Simulation summary

r2SCAN+U run on MnCr2IrO8 in Cmmm finished: μ_0M_s = 0.59 T, spin polarization P at the Fermi energy = 88 %
r2SCAN meta-GGA run on Pt3Sb2S2 in I213 finished: plasma energy ħω_p = 3.01 eV, root mean square (RMS) electron velocity on the Fermi surface = 5.99 ×10⁵ m/s, ρλ = 35.0 ×10⁻¹⁶ Ω m²
r2SCAN meta-GGA run on Sc2Pd2Au in C2/c finished: density of states at the Fermi level = 0.52 per eV per atom
r2SCAN+rVV10 run on Y6Bi2Sb3Te in C2/m, monoclinic finished: unscreened Drude plasma energy = 3.05 eV, lowest unscreened intraband plasma energy over electric-field directions = 2.95 eV, energy of the lowest plasmon mode = 0.75 eV, transparency window width above the plasmon energy = 0.02 eV, fraction of incident sunlight absorbed by an opaque specimen = 62 %, daylight transmission at 10 nm thickness = 35 %
r2SCAN meta-GGA run on Ba2Mg3AlSn4 in P-4m2, tetragonal finished: orbital-resolved DOS at EF for Ba 5d (eV⁻¹ per Ba atom) = 0.14, orbital-resolved DOS at EF for Al 3p (eV⁻¹ per Al atom) = 0.18, orbital-resolved DOS at EF for Sn 5s (eV⁻¹ per Sn atom) = 0.043, orbital-resolved DOS at EF for Sn 5p (eV⁻¹ per Sn atom) = 0.20
r2SCAN meta-GGA run on Gd3Ag3Ge2Si in P-62m, hexagonal finished: electric field gradient (EFG) Vzz at germanium nuclei = -8.22 ×10²¹ V/m², EFG asymmetry parameter η at the Ge site = 0.02, absolute value of eQV_zz/h at the germanium nucleus = 39.0 MHz, highest pure quadrupole resonance frequency of germanium = 6.50 MHz, electric field gradient (EFG) Vzz at silicon nuclei = 1.96 ×10²¹ V/m², EFG asymmetry parameter η at the Si site = 0.05
r2SCAN meta-GGA run on La2Pd2In in Cmmm finished: R at λ = 450 nm = 41 %, R at λ = 550 nm = 48 %, R at λ = 633 nm = 49 %, R at λ = 650 nm = 51 %
r2SCAN meta-GGA run on YMnPt6 in P4/mmm, tetragonal finished: 400–700 nm absorption cross section per volume of a sphere in water in the small-particle limit = 10 μm²/μm³, 700–1350 nm absorption cross section per volume of a sphere in water in the small-particle limit = 5.1 μm²/μm³